DFT results

* initially bare NiSi(010), in the setting Pnma, whose b is the shortest axis, after adsorbing 0.9 H per nm², 1.13 nm² cell: rev-vdW-DF2//r²SCAN+rVV10 (remark: the starting surface has a lower form) φ 4.89 eV, ΔΦ relative to the unmodified surface 0.02 eV
* amorphous InGaZnO4 of low density (5.24 g/cm³), Zn atom (bonded to 4 O; 3.69 Å from the defect) at an O vacancy (charge 0; the missing O was bonded to 1 Ga and 2 Zn; nearest metals Ga at 1.4 Å, Zn at 1.6 Å, Zn at 2.4 Å, Zn at 3.2 Å and In at 3.5 Å): HSE06 on r²SCAN geometries (remark: such values missed their lab check; a learned potential made the glass) ⁶⁷Zn NQCC (C_Q) -26.4 MHz
* amorphous SiO<sub>2</sub> surface with an OH density of 4.1 nm⁻², PCl3 adsorbed, 1.45 nm² cell, gas at 10 Pa: transition-state theory on HSE06-D3(BJ)//r²SCAN+rVV10 (remark: not checked against measurements; one patch of a glass that a learned potential made; the slab has a lower form) log10 θ<sub>mol</sub>,eq (fractional, non-reactive) at 250 °C -5.5
* tetragonal Li<sub>2</sub>PdH<sub>2</sub> (space group I4/mmm), r2SCAN structure: r²SCAN + Boltzmann transport with a constant mean free path (remark: this method missed its lab check; so anisotropic that a polycrystal's value can lie far from the mean) apparent Hall density at T = 295 K based on the magnitude of the average R<sub>H</sub> 1.02 ×10²² cm⁻³, Hall mobility per nm of mean free path at 295 K 1.65 cm²/(V s)
* clean ruthenium (0001) surface, reaction [CO2]H* + RuO4 → [CO2]ORuO2(OH)* at a full inhibitor layer of HCOOH (bound by HCOOH → CHO2* + ½ H2; 7.6 per nm²), 1.57 nm² cell: r²SCAN+rVV10 reacting H-O distance at the transition state 1.27 Å, reacting C-O distance at the transition state 1.58 Å, reacting C-H distance at the transition state 1.28 Å
* Zr-doped SrTiO<sub>3</sub> perovskite (1 Zr replacing Ti per 4 f.u.), (001) film clamped to the lattice of SrRuO3, space group P4: DD-PBE0 on r²SCAN+rVV10 geometries (remark: not checked against measurements; functionals give different space groups; for one orientation of the dopants) computed E<sub>gap</sub> 3.68 eV
* Mn at the Σ11 (113)[1-10] symmetric tilt grain boundary in fcc Cu, substituting for Cu, 4.72 solute atoms per nm²: LDA + Landauer transport (remark: the same calculation in r2SCAN missed its lab check on pure metals' clean boundaries; what a magnetic solute adds depends strongly on the functional; may not be converged) spin-up specific resistance 0.192 fΩ m², spin-down areal resistance 1.12 fΩ m²
* clean (100) surface of tungsten, one impact of a neutral 25 eV He atom, incident along the normal, on a line that passes 1.65 Å from W at the top and 1.80 Å from W at the top, slab at 0 K: r²SCAN molecular dynamics (remark: one trajectory, not a mean) total kinetic energy of the atoms remaining at the end of the 104 fs trajectory 1.32 eV, potential energy change at the end of the simulation (104 fs) 1.48 eV, energy lost to the surrounding solid (modeled as damping) by the end of the simulation at 104 fs 0.09 eV
* adsorbed CH<sub>3</sub>N on Mo(110): rev-vdW-DF2 shortest N–Mo bond length between adsorbate and surface 2.08 Å, C–H bond length in the adsorbate 1.10 Å, C–N bond length in the adsorbate 1.47 Å
* Cl-Si(100)(2×1) with one Si-Cl bond on each dimer atom, one impact of a neutral 50 eV Ar atom, incident along the normal, on a line that passes 0.51 Å from Cl 1.9 Å above the top and 0.27 Å from Si at the top, slab at 0 K, depths below the host's highest atom, negative above it: r²SCAN molecular dynamics (remark: one trajectory, not a mean) depth coordinate of the projectile at time 0.8 fs -5.56 Å, depth coordinate of the projectile at time 5 fs -4.91 Å, depth coordinate of the projectile at time 9.2 fs -4.26 Å, depth coordinate of the projectile at time 13.5 fs -3.61 Å, depth coordinate of the projectile at time 18.7 fs -2.99 Å, depth coordinate of the projectile at time 27.9 fs -2.51 Å
* amorphous HfO<sub>2</sub> surface with an OH density of 6.7 nm⁻², reaction C4H10O3P* + H2O → BuPO3H2 + OH* at a full inhibitor layer of butylphosphonic acid (bound by BuPO3H2 + OH* → PC4H10O3* + H2O; 3.3 per nm²), 1.19 nm² cell: ωB97M-V//r²SCAN+rVV10 (remark: r2SCAN+rVV10 missed its lab check on layers' densities and losses; includes a rearrangement of the surface; one patch of a glass that a learned potential made; the saddle may be that of another motion) activation energy E<sub>a</sub> referenced to the adsorbed state 0.89 eV
* amorphous 3:1:2 indium-gallium-zinc oxide, O atom (of those within 4 Å) whose 1s level changes most at an O vacancy (charge +2): HSE06 ΔSCF on r²SCAN geometries (remark: not checked against measurements; a learned potential made the glass; without the cell's charged background, about 0.2 eV higher per unit of positive charge; some sites include a lasting rearrangement of the glass) ΔE<sub>B</sub>(O 1s) relative to the O average in the defect-free film (mean of the 3 sites coordinated to 1 In, 1 Ga and 1 Zn) 0.36 eV